First-principles data

| compound | system | functional | remark | net Ru gain per ALD cycle at a substrate temperature of 400 °C [atoms/nm²] |
|---|---|---|---|---|
| thermal ALD Ru on Ru(0001), pulse sequence RuCl₄ → HI → H₂ | doses: 10 Pa for 2 s then 100 Pa for 10 s then 100 Pa for 10 s, with 5 s purges | a mean-field microkinetic model on r²SCAN+rVV10//rev-vdW-DF2 (worse than guessing on published processes) | this model missed its lab check; the precursor may be bound too weakly, as this method favours another spin; unlimited, CVD-like growth from an endless supply of gas; the outcome rests on a by-product's vapour pressure, which is very unsure | 3.2 |